Computed values

Formula  Space group  System  Functional  Remark  Result
amorphous indium gallium zinc oxide with an atomic ratio of In:Ga:Zn = 5:1:3  -  O atom (bonded to 2 In and 1 Ga; 2.69 Å from the defect) at an O vacancy (charge 0; the missing O was bonded to 1 Ga and 2 Zn; nearest metals Ga at 1.6 Å, Zn at 1.7 Å, Zn at 1.8 Å, In at 3.0 Å and Ga at 3.4 Å)  r2SCAN meta-GGA  such values missed their lab check; a learned potential made the glass  C_Q(¹⁷O) 4.70 MHz; asymmetry η$_Q$ of the quadrupole coupling tensor 0.33
an O vacancy near the interface of amorphous HfO2 on amorphous InGa3Zn2O8  -  2.6 Å into the amorphous InGa3Zn2O8 from interface 2, total charge 0, reaction: the O vacancy + H2 → 2 H on its cations  HISS  one path at one site in one model; the H2 is bound to the site; not checked against measurements  E$_a$,fwd 0.45 eV; reverse reaction barrier 1.35 eV; reaction energy -0.90 eV
wurtzite ZnO  P63mc  C migration by the interstitial mechanism, path: the lowest for long-range travel within one plane, charge +4  HSE06 hybrid DFT  not checked against measurements  E$_{mig}$ 1.64 eV
zinc-blende ZnSe  F-43m  interstitial W  HSE06 hybrid DFT  a lower state may be missing; spin-orbit coupling matters here, and is left out; less sure for a partly filled d or f shell; the host's gap may be too narrow; this method missed its lab check  (3+/2+) triple donor level above the valence band 0.81 eV; (3+/2+) triple donor level below the conduction band 1.61 eV; (2+/1+) double donor level above the valence band 1.55 eV; (2+/1+) double donor level below the conduction band 0.87 eV; (1+/0) donor level above the valence band 2.28 eV; (1+/0) donor level below the conduction band 0.14 eV
amorphous In-Ga-Zn oxide (In:Ga:Zn = 4:2:3)  -  O atom (bonded to 3 In and 1 Zn at 2.09 to 2.35 Å), defect-free, quenched sample 6  HSE06 on r2SCAN geometries  such values missed their lab check; a learned potential made the glass  C_Q(¹⁷O) -2.39 MHz
wurtzite-type AlN with beryllium substituted on 25% and titanium on 25% of the cation sites  -  unstressed single-domain crystal, disorder represented by a single Al$_{24}$Be$_{12}$Ti$_{12}$N$_{48}$ quasirandom cell  r2SCAN meta-GGA  not checked against measurements; linear only in small strains  e33 2.29 C/m²; e31 -0.27 C/m²; e15 0.05 C/m²; piezoelectric modulus e$_{31}$,f of a laterally clamped film -1.65 C/m²
bare Mo(110)  -  ordered monolayer of the carboxylic acid C12H24O3 (R-COOH → RCOO* + ½ H2, R = 11-hydroxyundecyl), 3.58 molecules per nm², 1 per cell  BEEF-vdW on rev-vdW-DF2 geometries  not checked against measurements  substrate workfunction (WF) before SAM deposition 4.79 eV
trigonal Te  -  Si interstitial, under the most favourable growth conditions for the dopant, Δμ_Si = -0.24 eV relative to the elemental phase  r2SCAN+rVV10 with HSE06 band edges  an unsure finite-size correction; a lower state may be missing; the defect may not keep this charge in a larger cell; not checked against measurements  ΔE$_f$(q = -1) with the Fermi energy at the VBM 2.99 eV
vacuum-separated ZrO$_2$ (001) slab containing 6 cation planes and constructed from the antipolar orthorhombic structure (space group Pbca)  -  pristine surface, indexed using lattice parameters 10.1, 5.3 and 5.1 Å  r2SCAN+rVV10  not checked against measurements  surface stress f along the 5.26 Å cell axis (f > 0 for tension) 0.79 N/m; transverse surface stress (90° to the 5.26 Å cell axis, tensile > 0) 1.09 N/m; shear surface stress abs(f$_{12}$) (axis 1 along the 5.26 Å lattice vector) 0.00 N/m
amorphous-phase Ga$_2$O$_3$  -  Ga atom (neighbours O at 1.83, 1.84 and 1.91 Å; H at 1.58 Å; nearest metal Ga at 3.04 Å; 1.58 Å from the defect) at an O vacancy holding one H (charge 0; as H on metal; the missing O was bonded to 3 Ga; nearest metals Ga at 2.2 Å, Ga at 2.4 Å, Ga at 2.6 Å, Ga at 3.1 Å and Ga at 3.3 Å)  r2SCAN meta-GGA  a learned potential made the glass; this form is never the stable one in HSE06  s-orbital spin population in the atom's PAW sphere 0.001 electrons; atomic p spin population (PAW sphere) 0.008 electrons; d-projected spin population within the atomic PAW sphere 0.000 electrons
wurtzite AlN with B on 12.5% of the cation sites  -  stress-free, one quasi-random Al42B6N48 cell, lowest unconstrained path found for polarization reversal in 48 formula units  r2SCAN meta-GGA  not checked against measurements  ferroelectric switching energy barrier 78.1 meV per formula unit
the reaction CF2C(O)O* → CFC(O)O* + F* on Ru(0001)  -  -  r2SCAN+rVV10//rev-vdW-DF2  not checked against measurements  reaction energy with each species adsorbed separately -0.16 eV
S absorbed interstitially just under the Si-terminated (112) surface of MoSi$_2$ (tetragonal)  -  1.2 sulfur atoms per nm², in the most stable of the sites lying up to 2.15 Å under the surface  rev-vdW-DF2  metastable, as a structure with a displaced host atom lies over 1 eV lower  height of S relative to the top atomic plane of the clean surface -1.86 angstrom; S–Si nearest-neighbour distance 2.18 angstrom; S–Mo nearest-neighbour distance 2.24 angstrom; net charge on sulfur (Bader partitioning) -1.39 e
an isolated pair of neutral Be and Kr atoms  -  lowest electronic state found, relative to the separate atoms  scalar-relativistic MP2  not checked against measurements  interaction potential at an internuclear distance of 1.4 Å 8.995 eV; interaction potential at an internuclear distance of 1.5 Å 6.356 eV; interaction potential at an internuclear distance of 1.6 Å 4.610 eV; interaction potential at an internuclear distance of 1.8 Å 2.646 eV; interaction potential at an internuclear distance of 2 Å 1.673 eV; interaction potential at an internuclear distance of 2.2 Å 1.105 eV
cubic CoSi$_2$  Fm$\bar{3}$m, #225  dissolved Sn, chemical potentials bounded by the elemental phases or spontaneous vacancy formation, competing compounds not considered  RPBE on r2SCAN geometries  not checked against measurements  equilibrium interstitial diffusion activation energy Q in the Co-rich limit, measured from its lowest-energy site 4.45 eV; equilibrium interstitial diffusion activation energy Q in the Si-rich limit, measured from its lowest-energy site 3.83 eV
hexagonal La2O3  P-3m1  interstitial Ni  DD-RSH-CAM  a lower state may be missing; this method missed its lab check on levels  ZPL energy for hole capture by the +1 charge state 4.31 eV; lattice reorganization energy λ (h⁺ capture, initial q = +1) 1.83 eV; mean phonon energy E$_{ph}$ for capture of a hole by the +1 charge state 41 meV; classical NMP hole-capture barrier (initial charge state +1) 0.85 eV; emission peak energy for radiative hole capture in charge state +1 2.49 eV; full width at half maximum of the emission band at room temperature for hole capture at charge +1 0.79 eV
the reaction AlH2(acac)* → AlH2* + acac* on Al/Ni-terminated NiAl(110)  -  acac: acetylacetonate  r2SCAN+rVV10//rev-vdW-DF2  this method puts whole depositions too far uphill  reaction energy with each species adsorbed separately 1.26 eV
N vacancy near the interface of Si$_3$N$_4$ on the polar faces of GaN  -  5.3 Å deep in a-Si$_3$N$_4$ on N-face GaN (000$\bar{1}$), interface 2, 3 Si neighbours  HSE06 hybrid DFT  one site in one model; includes a wider rearrangement of the stack; the defect moves or rebonds away from this site; this method missed its lab check  effective electron correlation energy, U_eff, of the defect in charge state +1 1.00 eV; effective electron correlation energy, U_eff, of the defect in charge state 0 0.46 eV
K adatom defect in free-standing monolayer h-BN  -  -  dielectric-dependent range-separated hybrid r2SCAN  a further charge may be stable  q at E$_F$ = E$_{VBM}$ + E$_g$/2 1 e; upper end of the range of stable charges 1 e; lowest stable charge state 0.00 e
a-InGaZnO$_4$ with OH coverage of 6.9 nm⁻²  -  surface Zn atom (bonded to 4 O; 1.1 Å below the adsorbate-free surface's top heavy atom) beside intact adsorbed WF6, at a coverage of 0.86/nm²  HSE06 ΔSCF on r2SCAN+rVV10 geometries  its lab check passed, but had no case like this; one small patch, and a learned potential made the glass; the surface is metastable, as it has a lower form; its calibration, in a metal, may not carry over; a bond of the surface opens  zinc 2p3/2 ionisation energy referred to the adsorbate-free surface's vacuum level after calibration against a single measured line 1027.09 eV
amorphous ternary oxide containing gallium and zinc in a mole ratio of 5 to 1  -  O atom (bonded to 3 Ga at 1.81 to 2.18 Å), no defects, quench #2  r2SCAN meta-GGA  such values missed their lab check; a learned potential made the glass  C_Q(¹⁷O) -4.72 MHz; asymmetry η$_Q$ of the quadrupole coupling tensor 0.55
diamond (C)  -  Br on a lattice site, defects of charge +1 at 1 × 10²⁰ cm⁻³, no scattering by free electrons or holes  PBEsol (partly with r2SCAN force constants) + T-matrix and Boltzmann transport  the same calculation in r2SCAN missed its lab check on dopants that give free carriers; from a small supercell, whose images affect the defect strongly; the force constants are rough  phonon thermal conductivity k$_{ph}$ at room temperature for a Casimir length of 20 nm 60.7 W/mK; phonon thermal conductivity k$_{ph}$ at room temperature for a Casimir length of 100 nm 148 W/mK; phonon thermal conductivity k$_{ph}$ at room temperature for a Casimir length of 1000 nm 247 W/mK
α-quartz SiO$_2$  -  Al dopant on a Si site neighboring a Ge dopant on a Si site, charge 0, spin 1/2, about C1 symmetry, nucleus: O with 1 Ge at 1.80 Å and 1 Al at 1.84 Å, with the most spin  r2SCAN on HSE06 geometries  HSE06, which gave the structure, may spread the hole too far  ¹⁷O quadrupole coupling constant -8.06 MHz; integrated spin magnetization in the atom's Voronoi volume 0.602 electrons
gaseous BCl2(NHtBu)  -  name: (tert-butylamino)dichloroborane  r2SCAN-D4//ωB97X-D3(BJ)  not checked against measurements; the ion is at best metastable; a dipole-bound anion wouldn't show in this basis  adiabatic electron affinity -0.39 eV
gaseous GaCl2(NHtBu)  -  name: (tert-butylamido)dichlorogallium  ωB97M-V without VV10//ωB97X-D3(BJ)  not checked against measurements  mean electronic polarisability at zero frequency 16.9 Å3
Si-I  -  C on a lattice site neighboring the O interstitial, charge 0, atom: Si with 1 O at 1.61 Å, 1 C at 1.95 Å and 2 Si at 2.39 Å, 1.6 Å from the defect  r2SCAN ΔSCF  such values missed their lab check; one k-point can split like atoms by about 0.3 eV; the frozen core may make Si's shifts 10 to 20% too large  Si 2p core-level binding energy shift from the defect-free crystal 1.21 eV; initial-state contribution to the Si 2p core-level shift relative to the perfect crystal 0.83 eV; core-hole screening component of the silicon 2p XPS chemical shift vs. the defect-free crystal 0.38 eV
oxygen impurity at the (10$\bar{1}$1)[1$\bar{2}$10] symmetric tilt boundary in hexagonal close-packed titanium  -  0.78 nm² per solute atom  RPBE  only its sign in r2SCAN was checked against measurements; the host has moments that may be an artifact  change in ideal work of separation per segregant atom, Rice-Wang thermodynamic model, segregant remaining at its as-fractured site (negative if embrittling) -0.34 eV
amorphous In-Zn oxide (In:Zn = 1:5)  -  In atom (bonded to 6 O; to 5 O without the defect; 3.56 Å from the defect) at an O vacancy holding two H (charge 0; as two H on metals; the missing O was bonded to 1 In and 3 Zn; nearest metals Zn at 2.0 Å, Zn at 2.1 Å, In at 2.4 Å, Zn at 2.6 Å and Zn at 2.6 Å)  r2SCAN meta-GGA  such values missed their lab check, which had only other elements; a learned potential made the glass  ¹¹⁵In C_Q 224 MHz; asymmetry η$_Q$ of the quadrupole coupling tensor 0.64
monoclinic ordered Hf$_{0.5}$Zr$_{0.5}$O$_2$  Pc, #7  N dopant on an O site, polar orthorhombic phase, Hf and Zr in alternate (001) planes, charge 0, spin 1/2, on the O site with 2 Hf and 1 Zr at a mean 2.11 Å, about C1 symmetry, nucleus: Zr with 6 O at 2.04 to 2.29 Å and 1 N at 2.20 Å, 2.2 Å from the atom with the most spin  r2SCAN on HSE06 geometries  this charge is never the stable one; the isotropic part is numerically unsure by about 3 MHz; the isotropic part lacks core polarization; in a test radical the isotropic part was over 25% off the all-electron value  a$_{iso}$(⁹¹Zr) 11.3 MHz
surface step Mo(OH)(ads) → Mo(ads) + OH(ads) on Mo$_3$Si(110) with Si termination  -  -  harmonic transition-state theory on RPBE//rev-vdW-DF2  -  log10 of the forward rate constant in s⁻¹ at 200 °C 3.3; log10 of the forward rate constant in s⁻¹ at 300 °C 4.7; log10 of the forward rate constant in s⁻¹ at 400 °C 5.8; log10 of the site-normalized backward rate constant in s⁻¹ at unit coverages, 300 °C 10.4
surface step HfNCl$_2$* + H* → HfNCl* + HCl* on the Hf/N-terminated (100) face of HfN  -  -  optB88-vdW//rev-vdW-DF2  the same calculation in rev-vdW-DF2 missed its lab check; the program warned about an electronic state; freeing the products takes more than this barrier; a much lower path may exist; only an estimate, as no saddle converged; a reactant or product has no intact minimum  activation barrier from reactants adsorbed at infinite separation 3.18 eV
wurtzite GaN  -  Ge dopant on a Ga site neighboring a N-site vacancy, global-minimum configuration found for each charge state  HSE06 hybrid DFT  the pair may not be bound; not checked against measurements  lowest principal value of the defect elastic dipole, q = +2, Fermi energy at the valence-band maximum (expansion positive) -0.6 eV; second-largest principal value of the elastic dipole tensor P$_{ij}$ at q = +2 with the Fermi level at the valence band edge (positive sign for expansion) 2.6 eV; elastic dipole tensor, max. principal value (q = +2, E$_F$ at VBM, > 0 for expansion) 3.7 eV